Computed values

MgYSc2Zn4 (space group R-3m), La substituting for Y, 25% La by HSE06 -> density of states within about 0.4 eV of the Fermi level 0.509 states/eV per atom
AuCu3 (space group P63/mmc), Li substituting for Cu, 1 in 18 by HSE06 -> density of states within about 0.4 eV of the Fermi level 0.250 states/eV per atom
Y4CNSe2 (space group P2/m), B-on-N substitution (B_N), substituted fraction x = 1/4 by PBEsol -> substitution energy 3.28 eV
ordered Sn0.25Ge0.3125Si0.4375 (space group Cm), Pb-on-Si substitution (Pb_Si) (site 1 of 7), substituted fraction x = 1/14 by r2SCAN -> substitution energy 0.82 eV
Mg2Zn2Al (space group P4/mbm), (100) face, 9.9 Å thin film by HSE06 -> density of states within about 0.2 eV of the Fermi level 0.351 states/eV per atom
In2Al (space group C2/c), Ga substituting for Al, 1 in 8 by r2SCAN -> substitution energy -0.13 eV
Ba2AuTe2F2 (space group P-4m2), neutral Ba vacancy, 28-atom cell, from the pure elements by r²SCAN+SOC -> formation energy 6.01 eV
Mg4AgGa5 (space group P4/mmm) by HSE06 (remark: doubtful: it includes the strain energy of another functional's geometry) -> formation energy -0.10 eV per atom